Ni9InSb2 [P-3m1, #164] / DFT-r2SCAN / volume: 13 Å³/atom
CaAu2Ag2 [I4/mmm, #139] / PET-OMat-S (machine-learned potential) / volume: 22 Å³/atom
Hf2SnSe6 [P-3m1, #164], under biaxial strain of +1.5% in the (0001) plane / r²SCAN+D3(BJ) / volume: 26 Å³/atom
Hg2ZnSTe2 [Cm, #8] / Stillinger-Weber (force field) / volume: 29 Å³/atom
Ba2SSe [P4/mmm, #123] / OFR2 / volume: 34 Å³/atom
Tl2SiSe3 [P-1, #2], under biaxial strain of -1.6% in the (001) plane / SevenNet-0 (machine-learned potential) / volume: 32 Å³/atom
Hf2RuAl3 [R-3m, #166] / PET-OMAD-S (machine-learned potential) / volume: 16 Å³/atom
SrMg4Sc [F-43m, #216], uniaxial strain ε = +0.8% along [110] / DFT-PBEsol / volume: 26 Å³/atom